DFT results

formula & case & theory & remark & theoretical mean energy of the lowest impurity band in the gap (above the valence band edge) [eV] & theoretical bottom of the lowest impurity band in the gap (above the valence band edge) [eV] & theoretical top of the lowest impurity band in the gap (above the valence band edge) [eV] & filling of the lowest impurity band in the gap [%] & share on Ti of the lowest impurity band in the gap [%] & share on Ti's neighbors of the lowest impurity band in the gap [%] \\
\hline
SiC (polytype 3C, space group F-43m, dopant Ti, C-site dopant occupancy 6.25%, concentration 3.0×10²¹ cm⁻³) & periodic doping, neutral charge state, lattice vectors held at pristine r2SCAN values, 3m symmetry at the dopant, SOC off & TASK on r2SCAN geometries & not checked against measurements; the valence band edge is ill-defined & 1.01 & 0.85 & 1.24 & 100 & 44 & 24 \\